Be2SbI (space group I-42d)
functional: r²SCAN
formation enthalpy: -0.04 eV atom⁻¹

Cs2Pd3Te4 (space group Fmmm)
functional: r2SCAN+rVV10
formation enthalpy: -0.75 eV atom⁻¹

Sc3Hf9AsTe23 (space group P31m)
functional: r²SCAN
formation enthalpy: -1.00 eV atom⁻¹

Hf6Ni16Ge7 (space group Fm-3m)
functional: r²SCAN
formation enthalpy: -0.59 eV atom⁻¹

CaY2Co2Si3O12 (space group I41/acd)
functional: r2SCAN+U
formation enthalpy: -3.09 eV atom⁻¹

SrY2O4 (strontium yttrium oxide) (space group R3m)
functional: HSEsol
formation enthalpy: -3.45 eV atom⁻¹

Mo3Co2Au3 (space group P2/m)
functional: r²SCAN
formation enthalpy: 0.17 eV atom⁻¹

LiTa3Os4 (space group P4/mmm)
functional: r²SCAN
formation enthalpy: -0.38 eV atom⁻¹